AlHCl2 → AlCl2 + H (gas phase) by ωB97M-V//ωB97X-D3(BJ) (remark: not checked against measurements) → BDE(0 K) 3.62 eV
RhH2F → RhHF + H (gas phase) by CCSD(T)//ωB97X-D3(BJ) (remark: not checked against measurements; a species has a lower, rearranged form) → BDE(0 K) 2.83 eV
the gas-phase dissociation ZnCl2(py) → ZnCl2 + pyridine, py: pyridine by PBE0-D3(BJ)//ωB97X-D3(BJ) (remark: not checked against measurements) → BDE(0 K) 1.11 eV
vapor-phase CoCl2(PH3) splitting into neutral CoCl2 and PH3 fragments by PBE0-D3(BJ)//ωB97X-D3(BJ) (remark: not checked against measurements) → BDE(0 K) 0.75 eV
gas-phase dissociation NMe2Pr → (CH3)2NCHCH2CH3 + H, parent molecule: N,N-dimethylpropylamine by ωB97M-V//ωB97X-D3(BJ) (remark: not checked against measurements) → BDE(0 K) 3.87 eV
gas-phase dissociation Ru(CO)3(CNMe) → Ru(CO)3 + CNMe, CNMe: methyl isocyanide by PBE0-D3(BJ)//ωB97X-D3(BJ) (remark: not checked against measurements) → BDE(0 K) 2.09 eV
the gas-phase dissociation GaMe3(OH2) → GaMe3 + H2O by B2GP-PLYP-D3(BJ)//ωB97X-D3(BJ) (remark: not checked against measurements) → BDE(0 K) 0.38 eV
vapor-phase GaCl3(NH3) splitting into neutral GaCl3 and NH3 fragments by PBE0-D3(BJ)//ωB97X-D3(BJ) (remark: not checked against measurements) → BDE(0 K) 1.31 eV
gas-phase dissociation SnMe2Cl2 → SnMe2Cl + Cl by r2SCAN-D4//ωB97X-D3(BJ) (remark: not checked against measurements) → BDE(0 K) 3.99 eV
the gas-phase dissociation Mo(NtBu)2(NMe2)2 → Mo(NtBu)2(NMe2) + NMe2 by ωB97M-V//ωB97X-D3(BJ) (remark: not checked against measurements) → BDE(0 K) 3.10 eV
gas-phase dissociation SiF3(dmae) → SiF2(dmae) + F, dmae: 2-dimethylaminoethoxo by PBE0-D3(BJ)//ωB97X-D3(BJ) (remark: not checked against measurements) → BDE(0 K) 6.56 eV
gas-phase dissociation Mo(O)EtCl → MoEtCl + O by r2SCAN-D4//ωB97X-D3(BJ) (remark: not checked against measurements; a ground state's spin is unsure) → BDE(0 K) 6.32 eV